When a film of NbAs(101) on ScNiSb(110) is calculated with r²SCAN+rVV10, the shortest nearest-neighbour distance across the interface is 2.28 Å and the interface dipole is 0.473 eV.
We ran r²SCAN+rVV10 on a film of Ni$_{3}$C(01-12) on Au(111), lattice match 2 and found that its ideal work of separation (W$_{sep}$) is 3.11 J/m², its shortest nearest-neighbour distance across the interface is 2.45 Å and its contact potential difference Φ(film) − Φ(substrate) is -0.371 eV.
When an InAs(110)/SrN$_{6}$(011) stack is calculated with r²SCAN+rVV10 with HSE06 band edges, the E$_{v}$(film) - E$_{v}$(substrate) is 2.37 eV and the E$_{c}$(film) - E$_{c}$(substrate) is -2.25 eV.
We ran r²SCAN+rVV10 with HSE06 band edges on a MgTiO$_{3}$(01-12)/HfSe$_{3}$(001) stack and found that its E$_{v}$(film) - E$_{v}$(substrate) is -1.59 eV and its E$_{c}$(film) - E$_{c}$(substrate) is 2.85 eV.
We ran r²SCAN+rVV10 on Os(0001) on Sb2O3(100) (valentinite structure) and found that its metal–substrate distance is 2.49 Å.
We ran r²SCAN+rVV10 on Rh(001) deposited on LiGaO$_{2}$(010) and found that its metal–substrate distance is 1.71 Å.
When Aea2 Si2CN4(100) on F-43m InAs(110) is calculated with r²SCAN+rVV10, the ideal work of separation (W$_{sep}$) is 0.779 J/m², the shortest nearest-neighbour distance across the interface is 1.89 Å and the interface dipole is 0.966 eV.
We ran r²SCAN+rVV10 with HSE06 band edges on Pna21 ZnSiN2(100) on Pmn21 Cu3AsS4(110) and found that its E$_{v}$(film) - E$_{v}$(substrate) is -1.10 eV and its E$_{c}$(film) - E$_{c}$(substrate) is 2.81 eV.
We ran r²SCAN+rVV10 with HSE06 band edges on P63/mmc SrIn2P2(0001) on P4/nmm LaOF(101) and found that its E$_{v}$(film) - E$_{v}$(substrate) is 2.90 eV and its E$_{c}$(film) - E$_{c}$(substrate) is -2.49 eV.
We ran r²SCAN+rVV10 on Pm-3m PrHg(100) on Fm-3m RbF(100), fit 2 (remark: this method failed a lab check: work of separation) and found that its ideal work of separation (W$_{sep}$) is 0.643 J/m².
When LaLuO$_{3}$(100) contacted by NbSi$_{2}$(10-10) is calculated with r²SCAN+rVV10 with HSE06 band edges (remark: this method failed a lab check: a barrier's change between two metals on one substrate), the Schottky barrier to the conduction band is 2.53 eV and the Schottky barrier to the valence band is 4.03 eV.
When the amorphous HfO$_{2}$/IrSi interface is calculated with r2SCAN meta-GGA (remark: a learned potential made the glass; this method failed a lab check: effective work function on HfO₂), the effective work function (EWF) is 4.06 eV.
We ran r²SCAN+rVV10 with HSE06 band edges on a CuGaTe$_{2}$(110)/trigonal SiO$_{2}$(01-11) stack and found that its E$_{v}$(film) - E$_{v}$(substrate) is 3.56 eV and its E$_{c}$(film) - E$_{c}$(substrate) is -3.10 eV.
We ran r²SCAN+rVV10 with HSE06 band edges on a CaCN$_{2}$(01-12)/Si(110) stack, lattice match 3 and found that its E$_{v}$(film) - E$_{v}$(substrate) is -3.16 eV and its E$_{c}$(film) - E$_{c}$(substrate) is 0.575 eV.
We ran r2SCAN meta-GGA on a (33-1) slab of Zn$_{3}$TeS$_{2}$ (space group Cc, #9) and found that its surface energy σ is 0.42 J/m².
We ran HSE06 with spin–orbit coupling on Si$_{1-x}$Ge$_{x}$ (x = 0.6875)/Si$_{1-x}$Ge$_{x}$ (x = 0.25) grown on Si(110) and found that its E$_{c}$(second layer) - E$_{c}$(first layer) is -0.0522 eV, its E$_{v}$(first layer) - E$_{v}$(second layer) is 0.467 eV, its calculated band gap E$_{g}$ of the first layer is 0.492 eV and its calculated band gap E$_{g}$ of the second layer is 0.907 eV.
When a film of Ta$_{4}$AlC$_{3}$(0001) on body-centered cubic W(110), lattice match 3 is calculated with r²SCAN+rVV10, the ideal work of separation (W$_{sep}$) is 6.22 J/m², the shortest nearest-neighbour distance across the interface is 2.80 Å and the contact potential difference Φ(film) − Φ(substrate) is -0.0389 eV.
We ran r²SCAN+rVV10 with HSE06 band edges on a BaS(100)/Ge(100) stack and found that its E$_{v}$(film) - E$_{v}$(substrate) is -1.79 eV and its E$_{c}$(film) - E$_{c}$(substrate) is 0.605 eV.
When a film of RbDyS$_{2}$(10-14) on InAs(110) is calculated with r²SCAN+rVV10, the ideal work of separation (W$_{sep}$) is 0.498 J/m², the shortest nearest-neighbour distance across the interface is 2.63 Å and the interface dipole is -1.28 eV.
We ran r²SCAN+rVV10 on a film of NiB(010) on MgF$_{2}$(100) and found that its shortest nearest-neighbour distance across the interface is 2.15 Å and its interface dipole is 0.158 eV.
We ran r²SCAN+rVV10 on a film of Cu(110) on GdScO$_{3}$(100) and found that its shortest nearest-neighbour distance across the interface is 1.93 Å and its interface dipole is 0.959 eV.
We ran r2SCAN meta-GGA on orthorhombic dicobalt silicide and found that its bulk elastic modulus is 237 GPa.
When a film of Sc$_{3}$InN(111) on Zr$_{3}$N$_{4}$(100) is calculated with r²SCAN+rVV10 (remark: this method failed a lab check: work of separation), the ideal work of separation (W$_{sep}$) is 2.76 J/m².
When a film of TiAl$_{3}$(101) on Ge$_{2}$As$_{2}$Te$_{5}$(0001) is calculated with r²SCAN+rVV10, the shortest nearest-neighbour distance across the interface is 2.67 Å and the interface dipole is 0.135 eV.
When F-43m CdTe(100) on P4/nmm CaHI(001) is calculated with r²SCAN+rVV10 with HSE06 band edges, the E$_{v}$(film) - E$_{v}$(substrate) is 1.69 eV and the E$_{c}$(film) - E$_{c}$(substrate) is -0.928 eV.
We ran r²SCAN+rVV10 on Sn(100) deposited on CaMoO$_{4}$(001) and found that its metal–substrate distance is 2.80 Å.
When a Ge(110)/ZrMo$_{2}$O$_{8}$(001) stack is calculated with r²SCAN+rVV10 with HSE06 band edges, the E$_{v}$(film) - E$_{v}$(substrate) is 3.75 eV and the E$_{c}$(film) - E$_{c}$(substrate) is 0.0865 eV.
When a Sr$_{3}$SiO(010)/TaON(100) stack is calculated with r²SCAN+rVV10 with HSE06 band edges, the E$_{v}$(film) - E$_{v}$(substrate) is 2.77 eV and the E$_{c}$(film) - E$_{c}$(substrate) is 0.378 eV.
We ran r²SCAN+rVV10 with HSE06 band edges on cubic CdS(100) contacted by Pd$_{3}$S(111) (remark: this method failed a lab check: a barrier's change between two metals on one substrate) and found that its Schottky barrier to the conduction band is 0.476 eV and its Schottky barrier to the valence band is 1.63 eV.
When an InTaO$_{4}$(010)/trigonal SiO$_{2}$(10-10) stack is calculated with r²SCAN+rVV10 with HSE06 band edges, the E$_{v}$(film) - E$_{v}$(substrate) is -0.534 eV.
We ran r²SCAN+rVV10 on I4/mmm In(001) on Pbcn V2C(111), fit 2 and found that its ideal work of separation (W$_{sep}$) is 2.75 J/m², its shortest nearest-neighbour distance across the interface is 2.37 Å and its contact potential difference Φ(film) − Φ(substrate) is 0.353 eV.
When P6/mmm YGa2(10-11) on P63/mmc K3Bi(10-10) is calculated with r²SCAN+rVV10 (remark: this method failed a lab check: work of separation), the ideal work of separation (W$_{sep}$) is 0.656 J/m².